First-principles data

cubic Rb2NbCl6 (space group Fm-3m), Cl-site Te, on 1 of 24 sublattice sites by r²SCAN => DOS within ~0.4 eV of EF 0.710 states/eV per atom
YFe2GeP (space group I4mm), neutral Fe-on-P antisite, 25-atom cell by LDA+SOC => DOS within ~0.4 eV of EF 0.908 states/eV per atom, cell spin magnetic moment 3.83 μB, largest local spin magnetic moment μ_spin 1.576 μB, maximum absolute local orbital moment 0.036 μB
orthorhombic Ni3Al2 (space group Fdd2), (100) facet, 4.2 Å thick film by LDA => DOS within ~0.2 eV of EF 0.908 states/eV per atom
monoclinic ordered PbS0.5Se0.5 (space group Cm), neutral vacancy on the S sublattice (site 2 of 3), 36-atom supercell, referenced to the pure elements by HSE06 (remark: doubtful: it includes the strain energy of another functional's geometry) => formation enthalpy 2.25 eV